compound & symmetry & case & theory & remark & result \\
\hline
hydrogen atom adsorbed on the Si termination of IrSi(011) & - & axes b < a < c, 1.3 H atoms/nm², most stable site & rev-vdW-DF2 & this method missed its lab check on pure metals & adsorption energy of H relative to ½ H$_2$(g) (negative = exothermic) -0.43 eV \\
an O vacancy near the interface of HfO2 on Si(001) & - & 2.6 Å into the amorphous HfO2 from interface 2, the lower (001) face of Si against HfO2, at a site bonded to 3 Hf & r2SCAN & one site in one model; one charge is only metastable; the glass itself may hold the carrier; a lower structure may be missing; the same calculation in HSE06 missed its lab check & ε(+2/+1) − E$_{VBM}$, Si 1.04 eV \\
gas-phase reaction Al(N(CH3)2)(C2H5)2 → AlH(C2H5)2 + CH3NCH2 & - & - & CCSD(T)//PBE0-D3(BJ) & not checked against measurements & enthalpy of reaction at 298 K 184.3 kJ mol⁻¹ \\
gaseous CoCl(CO) & - & name: carbonylchlorocobalt & ωB97M-V//ωB97X-D3(BJ) & spin-contaminated & ΔE for anion relaxation from the neutral equilibrium structure -0.25 eV \\
elemental silicon & - & complex formed by interstitial C and interstitial F (C$_\text{i}$–F$_\text{i}$), charge 0, spin 1/2, about Cs symmetry, nucleus: Si with 1 F at 1.66 Å, 1 C at 1.79 Å and 2 Si at 2.31 Å, 1.79 Å from the atom with the most spin & r²SCAN on HSE06 geometries & sensitive to the k-mesh & net unpaired spin inside the atomic Voronoi polyhedron 0.006 electrons \\
TaAs & I41md & free-standing 0.6 nm diameter [110] nanowire, 8 atoms per repeat, as Ta4As4 & r2SCAN & partly reconstructed from the ideal cut & mean relative bond-length change Δd/d$_0$ on relaxing the ideal bulk-truncated structure 4.1 %; greatest width of the nanowire between atomic centres 4.5 angstrom \\
orthorhombic Ba$_2$Pd$_5$Ge$_4$ & Cmce & crystal structure from r2SCAN, cell edges c, a, b in order of increasing length & PBEsol & - & ballistic conductance per unit area across the (111) plane 0.301 ×10¹⁵ S/m² \\
cubic ruthenium monoaluminide & Pm$\bar{3}$m & freestanding (110) thin film (t = 0.63 nm), thickness: 3 atomic layers, top-side adsorbate: ordered Cl at 7.9 atoms/nm², temperature: 300 K, transport direction: [1$\bar{1}$0] & PBEsol on rescaled r²SCAN geometries & not checked against measurements; functionals differ widely on its moments; the adsorbed atoms are so close that they probably repel and overlap & G$_{ball}$/W 4.17 G₀/nm; ballistic conductance per unit area 0.511 ×10¹⁵ S/m²; bulk-normalized ballistic conductance per area 0.373; (σ/τ)/(σ/τ)_bulk at equal constant τ 0.240; ballistic conductance ratio G/G$_{clean}$ (same crystallographic direction) 0.561 \\
amorphous WO$_3$ with 4.1 OH/nm² (model of the native oxide on W) & - & reaction [C4H12NSi]H* + HfCl4 → [C4H12NSi]HfCl3* + HCl at a full inhibitor layer of bis(dimethylamino)dimethylsilane (bound by SiMe2(NMe2)2 + 2 H* → SiC4H13N* + C2H7N; 2.0 per nm²), simulation cell cross-section 1.46 nm² & ωB97M-V//r²SCAN+rVV10 & not checked against measurements; a product has no bond to the surface, and might desorb; one patch of a glass that a learned potential made; other bonds change too; the reference layer relaxed to a lower form & E(separated products) − E(separated reactants) 0.40 eV \\
aqueous cleavage of the Si-O bond of Si(OH)2-O in the ring Si(OH)2O(SiH2O) (a cluster model of strained SiO2) by water (helped by H3PO4) & - & plus 3 explicit H2O, etchant conc. 1 M, proceeding associatively & r²SCAN-D4/SMD//B3LYP-D4 & this method missed its lab check; in ωB97M-V/SMD it lies below a neighboring minimum, so is no barrier from that side & G(TS2) − ΣG(isolated reactants) for Si–O bond breaking with 3 H transfers at 25 °C 4.8 kJ mol⁻¹ \\
adsorbed AlH$_2$(hfac) on ruthenium (0001) & - & hfac: hexafluoroacetylacetonate & rev-vdW-DF2 & some starts fell apart, so it may be short-lived & ZPE change on adsorption -0.07 eV; net adsorbate charge (Bader partitioning of the electron density) -0.71 e; adsorption-induced work function shift Δφ for a surface area of 1.59 nm² per adsorbate 0.20 eV; highest harmonic vibrational frequency of the adsorbate 3059 cm-1 \\
an O vacancy in amorphous Ga-Zn oxide (Ga:Zn = 1:5) & - & 150-atom sample no. 2, Fermi level at the conduction band minimum, against ½O2 & HSE06 & a learned potential made the glass; not checked against measurements; corrected for the glass's own relaxation & defect formation energy at the lowest-energy site, q = 0 2.44 eV \\